TASK on r²SCAN geometries run on cubic ZnSe in F-43m, no. 216, coherent (111) twin boundary, twinned by rotation, not reflection, normal strain −3%, stress held constant and its work counted, boundary recurring every 35 Å (remark: not checked against measurements; a shift away from the gap comes only from the repetition) finished: calculated band gap narrowing = -0.016 eV, valence band edge relative to the perfect crystal's = -0.005 eV, conduction band edge relative to the perfect crystal's = 0.011 eV
DFT-r2SCAN run on cubic SiC in F-43m, no. 216, coherent (111) twin boundary, rotational twin, 3% out-of-plane tensile strain, constant-stress energetics (work against the stress included), periodic array with 36 Å spacing (remark: not checked against measurements; a shift away from the gap comes only from the repetition; not converged with the faults' spacing) finished: calculated band gap narrowing = -0.055 eV, valence band edge relative to the perfect crystal's = 0.013 eV, conduction band edge relative to the perfect crystal's = 0.068 eV
DFT-r2SCAN run on cubic CdTe in F-43m, no. 216, (110) APB, periodic faults 30 Å apart, at +2% equibiaxial in-plane strain, after lateral sliding from ideal registry (remark: not checked against measurements) finished: calculated band gap narrowing = 0.550 eV, valence band edge relative to the perfect crystal's = 0.458 eV, conduction band edge relative to the perfect crystal's = -0.093 eV
HSE06 on r²SCAN geometries run on cubic AlSb in F-43m, no. 216, intrinsic-type stacking fault on the (111) plane, 3% compressive strain normal to the plane, including the work done against the constant normal stress, periodic repeat of 48 Å (remark: not checked against measurements; a shift away from the gap comes only from the repetition) finished: calculated band gap narrowing = 0.057 eV, valence band edge relative to the perfect crystal's = -0.006 eV, conduction band edge relative to the perfect crystal's = -0.063 eV
TASK on r²SCAN geometries run on hexagonal BN in P6₃mc, no. 186, four-layer cubic inclusion on (0001), interface pair recurring every 55 Å (remark: not checked against measurements) finished: calculated band gap narrowing = 0.538 eV, valence band edge relative to the perfect crystal's = 0.024 eV, conduction band edge relative to the perfect crystal's = -0.514 eV
DFT-r2SCAN run on hexagonal InP in P6₃mc, no. 186, four-layer cubic inclusion on (0001), interface pair recurring every 55 Å (remark: not checked against measurements; a shift away from the gap comes only from the repetition) finished: calculated band gap narrowing = 0.027 eV, valence band edge relative to the perfect crystal's = -0.005 eV, conduction band edge relative to the perfect crystal's = -0.032 eV
HSE06 on r²SCAN geometries run on cubic InAs in F-43m, no. 216, extrinsic-type stacking fault on the (111) plane, periodic images 56 Å apart (remark: the cell has little or no gap; a shift away from the gap comes only from the repetition) finished: calculated band gap narrowing = -0.011 eV, valence band edge relative to the perfect crystal's = -0.001 eV, conduction band edge relative to the perfect crystal's = 0.010 eV
HSE06 on r²SCAN geometries run on GaP in P63mc, prismatic stacking fault on (11-20), with a shift of 1/2[1-101], repeated every 31 Å (remark: not checked against measurements) finished: calculated band gap narrowing = 0.065 eV, valence band edge relative to the perfect crystal's = 0.046 eV, conduction band edge relative to the perfect crystal's = -0.019 eV, calculated band gap without the fault = 2.176 eV
DFT-r2SCAN run on cubic InSb in F-43m, no. 216, (110) APB, with in-plane displacement from the ideal configuration, normal strain ε⊥ = −3%, including work against constant σ⊥, fault repeat distance 30 Å (remark: not checked against measurements; a shift away from the gap comes only from the repetition) finished: calculated band gap narrowing = 0.062 eV, valence band edge relative to the perfect crystal's = 0.171 eV, conduction band edge relative to the perfect crystal's = 0.109 eV
TASK on r²SCAN geometries run on cubic CdSe in F-43m, no. 216, intrinsic-type stacking fault on the (111) plane, periodic images 50 Å apart (remark: not checked against measurements; a shift away from the gap comes only from the repetition) finished: calculated band gap narrowing = -0.004 eV, valence band edge relative to the perfect crystal's = 0.006 eV, conduction band edge relative to the perfect crystal's = 0.010 eV
TASK on r²SCAN geometries run on cubic Si in Fd-3m, no. 227, intrinsic-type stacking fault on the (111) plane, periodic images 44 Å apart (remark: not checked against measurements; a shift away from the gap comes only from the repetition) finished: calculated band gap narrowing = 0.028 eV, valence band edge relative to the perfect crystal's = 0.065 eV, conduction band edge relative to the perfect crystal's = 0.037 eV
HSE06 on r²SCAN geometries run on AlN in P63mc, inversion domain boundary of the type IDB* on (10-10), under 3% compressive strain along the plane's normal, counting the work against that constant stress, repeated every 28 Å (remark: not checked against measurements) finished: calculated band gap narrowing = 0.111 eV, valence band edge relative to the perfect crystal's = 0.097 eV, conduction band edge relative to the perfect crystal's = -0.015 eV, calculated band gap without the fault = 5.956 eV
TASK on r²SCAN geometries run on cubic GaN in F-43m, no. 216, four-layer hexagonal inclusion on (111), interface pair recurring every 49 Å (remark: not checked against measurements; a shift away from the gap comes only from the repetition) finished: calculated band gap narrowing = 0.083 eV, valence band edge relative to the perfect crystal's = 0.090 eV, conduction band edge relative to the perfect crystal's = 0.006 eV
HSE06 on r²SCAN geometries run on cubic AlP in F-43m, no. 216, 3-layer microtwin on (111), interface pair recurring every 57 Å (remark: not checked against measurements; a shift away from the gap comes only from the repetition) finished: calculated band gap narrowing = -0.015 eV, valence band edge relative to the perfect crystal's = 0.021 eV, conduction band edge relative to the perfect crystal's = 0.036 eV
HSE06 on r²SCAN geometries run on GaAs in F-43m, antiphase boundary on (110), after sliding sideways from the ideal structure, repeated every 30 Å (remark: not checked against measurements) finished: calculated band gap narrowing = 0.347 eV, valence band edge relative to the perfect crystal's = 0.309 eV, conduction band edge relative to the perfect crystal's = -0.038 eV, calculated band gap without the fault = 1.353 eV
TASK on r²SCAN geometries run on hexagonal BeO in P6₃mc, no. 186, (0001) I2 intrinsic stacking fault, 3% compressive strain normal to the plane, including the work done against the constant normal stress, periodic repeat of 51 Å (remark: not checked against measurements) finished: calculated band gap narrowing = 0.350 eV, valence band edge relative to the perfect crystal's = 0.050 eV, conduction band edge relative to the perfect crystal's = -0.301 eV
HSE06 on r²SCAN geometries run on cubic ZnTe in F-43m, no. 216, (110) APB, periodic faults 30 Å apart, at +2% equibiaxial in-plane strain, after lateral sliding from ideal registry (remark: not checked against measurements) finished: calculated band gap narrowing = 0.842 eV, valence band edge relative to the perfect crystal's = 0.551 eV, conduction band edge relative to the perfect crystal's = -0.291 eV, calculated band gap without the fault = 1.954 eV
DFT-r2SCAN run on cubic PbTe in Fm-3m, no. 225, cation-plane coherent twin interface on (111), periodic images 30 Å apart (remark: not checked against measurements; a shift away from the gap comes only from the repetition) finished: calculated band gap narrowing = 0.049 eV, valence band edge relative to the perfect crystal's = -0.032 eV, conduction band edge relative to the perfect crystal's = -0.080 eV
DFT-r2SCAN run on ZnS in F-43m, intrinsic stacking fault on (111), under 2% tensile biaxial strain in the plane, repeated every 52 Å (remark: not checked against measurements; a shift away from the gap comes only from the repetition) finished: calculated band gap narrowing = -0.017 eV, valence band edge relative to the perfect crystal's = -0.007 eV, conduction band edge relative to the perfect crystal's = 0.010 eV
HSE06 on r²SCAN geometries run on hexagonal ZnO in P6₃mc, no. 186, (11-20) IDB*, periodic images 29 Å apart (remark: not checked against measurements; a shift away from the gap comes only from the repetition) finished: calculated band gap narrowing = 0.001 eV, valence band edge relative to the perfect crystal's = 0.016 eV, conduction band edge relative to the perfect crystal's = 0.015 eV
HSE06 on r²SCAN geometries run on CdS in P63mc, inclusion of four cubically stacked layers on (0001), both faces together, repeated every 54 Å (remark: not checked against measurements) finished: calculated band gap narrowing = 0.054 eV, valence band edge relative to the perfect crystal's = 0.021 eV, conduction band edge relative to the perfect crystal's = -0.033 eV, calculated band gap without the fault = 2.194 eV
HSE06 on r²SCAN geometries run on InN in P63mc, inclusion of four cubically stacked layers on (0001), both faces together, repeated every 57 Å (remark: not checked against measurements) finished: calculated band gap narrowing = 0.174 eV, valence band edge relative to the perfect crystal's = 0.108 eV, conduction band edge relative to the perfect crystal's = -0.066 eV, calculated band gap without the fault = 0.679 eV
DFT-r2SCAN run on cubic C in Fd-3m, no. 227, intrinsic-type stacking fault on the (111) plane, ε∥ = +2% (biaxial, in-plane, tension positive), repeat distance 47 Å (remark: not checked against measurements; a shift away from the gap comes only from the repetition) finished: calculated band gap narrowing = 0.017 eV, valence band edge relative to the perfect crystal's = 0.044 eV, conduction band edge relative to the perfect crystal's = 0.027 eV
DFT-r2SCAN run on GaSb in F-43m, inclusion of four hexagonally stacked layers on (111), both faces together, repeated every 57 Å (remark: not checked against measurements; a shift away from the gap comes only from the repetition) finished: calculated band gap narrowing = 0.034 eV, valence band edge relative to the perfect crystal's = 0.052 eV, conduction band edge relative to the perfect crystal's = 0.018 eV